Computed values

r2SCAN predicts that potassium yttrium pyrophosphate (P2₁/c, monoclinic) has an electrons per atom (filled shells, K 3p) of 6.0, a band centre from the valence band top (filled shells, K 3p) of -11.28 eV, an electrons per atom (filled shells, Y 4d) of 1.1, a band centre from the valence band top (filled shells, Y 4d) of -3.31 eV, an electrons per atom (filled shells, P 3p) of 1.1 and a band centre from the valence band top (filled shells, P 3p) of -4.91 eV.
r2SCAN+U predicts that BaCrWO6 (C2) has an electrons per atom (filled shells, O 2p) of 4.9 and a band centre from the valence band top (filled shells, O 2p) of -2.96 eV.
r2SCAN+rVV10 predicts that C30H35N3O4 (P1) has an electrons per atom (filled shells, C 2p) of 2.8, a band centre from the valence band top (filled shells, C 2p) of -5.24 eV, an electrons per atom (filled shells, H 1s) of 0.7, a band centre from the valence band top (filled shells, H 1s) of -5.79 eV, an electrons per atom (filled shells, O 2p) of 4.5 and a band centre from the valence band top (filled shells, O 2p) of -4.44 eV.
r2SCAN predicts that ZrRu₆Ga₅ (Cmmm, orthorhombic) has an electrons per atom (filled shells, Zr 4d) of 2.9, a band centre from the Fermi level (filled shells, Zr 4d) of -2.80 eV, an electrons per atom (filled shells, Ru 4d) of 7.4, a band centre from the Fermi level (filled shells, Ru 4d) of -2.08 eV, an electrons per atom (filled shells, Ga 4s) of 1.0 and a band centre from the Fermi level (filled shells, Ga 4s) of -7.29 eV.
r2SCAN gives Nb2Al3 (Fdd2) an electrons per atom (filled shells, Nb 4d) of 4.5, a band centre from the Fermi level (filled shells, Nb 4d) of -2.30 eV, an electrons per atom (filled shells, Al 3p) of 2.1 and a band centre from the Fermi level (filled shells, Al 3p) of -3.68 eV.
r2SCAN+rVV10 predicts that potassium tetrachloroplatinate(II) (P4/mmm, tetragonal) has an electrons per atom (filled shells, K 3p) of 6.0, a band centre from the valence band top (filled shells, K 3p) of -12.41 eV, an electrons per atom (filled shells, Pt 5d) of 8.6, a band centre from the valence band top (filled shells, Pt 5d) of -1.58 eV, an electrons per atom (filled shells, Cl 3p) of 5.5 and a band centre from the valence band top (filled shells, Cl 3p) of -2.87 eV.
r2SCAN+rVV10 predicts that ordered Sr₀.₆₂₅Ca₀.₃₇₅Te (R3̄m, rhombohedral) has an electrons per atom (filled shells, Te 5s) of 1.8, a band centre from the valence band top (filled shells, Te 5s) of -9.86 eV, an electrons per atom (filled shells, Te 5p) of 5.4 and a band centre from the valence band top (filled shells, Te 5p) of -1.43 eV.
r2SCAN+rVV10 gives CsNp₂Se₆ (C2/m, monoclinic) an electrons per atom (filled shells, Cs 5p) of 6.0, a band centre from the Fermi level (filled shells, Cs 5p) of -9.19 eV, an electrons per atom (filled shells, Np 6d) of 2.2, an electrons per atom (filled shells, Np 5f) of 4.1, a band centre from the Fermi level (filled shells, Np 5f) of -0.86 eV and an electrons per atom (filled shells, Se 4p) of 4.4.
r2SCAN predicts that Ba₂RhIrN₂ (Pmmm, orthorhombic) has an electrons per atom (filled shells, N 2p) of 4.2 and a band centre from the Fermi level (filled shells, N 2p) of -4.15 eV.
r2SCAN+rVV10 gives C₆H₄CdNO₅P (P2₁/c, monoclinic) an electrons per atom (filled shells, C 2p) of 2.6, a band centre from the valence band top (filled shells, C 2p) of -5.09 eV, an electrons per atom (filled shells, P 3p) of 1.3, a band centre from the valence band top (filled shells, P 3p) of -5.10 eV, an electrons per atom (filled shells, O 2p) of 4.9 and a band centre from the valence band top (filled shells, O 2p) of -3.16 eV.
r2SCAN+rVV10 predicts that Cs₂HgSeBr₆ (I4/mmm, tetragonal) has an electrons per atom (filled shells, Cs 5p) of 6.0, a band centre from the valence band top (filled shells, Cs 5p) of -7.93 eV, an electrons per atom (filled shells, Hg 5d) of 9.9, a band centre from the valence band top (filled shells, Hg 5d) of -6.84 eV, an electrons per atom (filled shells, Se 4p) of 3.7 and an electrons per atom (filled shells, Br 4p) of 5.5.
r2SCAN gives Ruddlesden-Popper Ba₂ZrO₄ (I4/mmm, tetragonal) an electrons per atom (filled shells, Ba 5p) of 5.9, a band centre from the valence band top (filled shells, Ba 5p) of -10.73 eV, an electrons per atom (filled shells, Zr 4d) of 1.9, a band centre from the valence band top (filled shells, Zr 4d) of -2.62 eV, an electrons per atom (filled shells, O 2p) of 5.2 and a band centre from the valence band top (filled shells, O 2p) of -1.43 eV.